First-principles data

crystal & system & method & remark & shift of the top interface's electron barrier from the stoichiometric interface's [eV] \\
\hline
ferroelectric Pca2_1 Hf$_{0.5}$Zr$_{0.5}$O$_2$(001) film sandwiched between N-terminated TiN(111) electrodes under short-circuit conditions & 8 cation planes thick, ordered alloy, rock-salt TiN strained to fit the film, abrupt single-domain model, polarization counted from cubic fluorite, with 1 O added for each outermost cation at its top interface, polarized away from the top interface & LDA on r2SCAN+rVV10 geometries & not checked against measurements; an electrode reconstructed; sensitive to spin; an electrode reconstructed in the reference capacitor & 0.96 \\